Calculated properties

TiPt2Se4Te2 (P-3m1, No. 164); LDA (VWN); DOS within ~0.2 eV of E_F 0.484 states/eV per atom; maximum local spin moment 0.000 μ_B
LaFeGe3 (I4mm, No. 107), (001)-plane biaxial strain: -2.25%; HSE06; DOS within ~0.2 eV of E_F 0.310 states/eV per atom; E_strained − E_unstrained 12.60 meV/atom; average of the two in-plane principal stresses (tension taken as positive) -5.083 GPa
KPtF6 (R-3, No. 148); rVV10; DOS within ~0.2 eV of E_F 1.256 states/eV per atom
MoPt2Se4Te2 (C2/m); HSE06; DOS within ~0.2 eV of E_F 0.222 states/eV per atom; spin polarization near the Fermi level 30.42 %; maximum local spin moment 2.207 μ_B
VTi2SiC4 (P3m1, No. 156), ε_[11-20] = -0.5%, uniaxial; r2SCAN; DOS within ~0.2 eV of E_F 0.321 states/eV per atom; E_strained − E_unstrained 0.221 meV/atom; uniaxial tensile stress (negative in compression) -1.205 GPa
MAX-phase Nb2GaC, (11-20)-plane biaxial strain: +1.2%; r2SCAN; DOS within ~0.2 eV of E_F 0.424 states/eV per atom; E_strained − E_unstrained 4.465 meV/atom; average of the two in-plane principal stresses (tension taken as positive) 4.155 GPa
Nb3Cu (Pm-3n, No. 223); mBEEF; DOS within ~0.2 eV of E_F 1.299 states/eV per atom
MoPt2 (Immm, No. 71), (100)-plane biaxial strain: +1.6%; vdW-DF-cx; DOS within ~0.2 eV of E_F 0.644 states/eV per atom; mean Fermi velocity ⟨v_F⟩ 5.091 10⁵ m/s; E_strained − E_unstrained 14.13 meV/atom; average of the two in-plane principal stresses (tension taken as positive) 8.914 GPa
MnFe2Ga (Fm-3m, No. 225), at the lattice parameters of MnFe2Si; HSE06; DOS within ~0.2 eV of E_F 0.704 states/eV per atom; spin polarization near the Fermi level -66.69 %; maximum local spin moment 3.652 μ_B
NbCdI4 (C2/m, No. 12); LAK; DOS within ~0.2 eV of E_F 0.783 states/eV per atom
Pb4SiGe5 (Cm); LDA; DOS within ~0.2 eV of E_F 0.083 states/eV per atom
TaW5 (Cmmm); MS1; DOS within ~0.2 eV of E_F 0.359 states/eV per atom
Mo3N (R-3c, No. 167); r²SCAN+SOC; DOS within ~0.2 eV of E_F 0.671 states/eV per atom
LaHgSi (I4_1md, No. 109); PBEsol; DOS within ~0.2 eV of E_F 0.614 states/eV per atom; G_VRH 49.35 GPa; aggregate Young's modulus Y (VRH) 123.7 GPa; C11 134.3 GPa; C12 53.05 GPa; C13 53.19 GPa
Mo2RhCu (Pmmm, No. 47), at the lattice parameters of Mo2RhPt; rSCAN; DOS within ~0.2 eV of E_F 0.666 states/eV per atom; mean Fermi velocity ⟨v_F⟩ 4.572 10⁵ m/s
A15 V3Ge, ε_[110] = -2.4%, uniaxial; r2SCAN; DOS within ~0.2 eV of E_F 1.306 states/eV per atom; E_strained − E_unstrained 2.940 meV/atom; uniaxial tensile stress (negative in compression) -3.500 GPa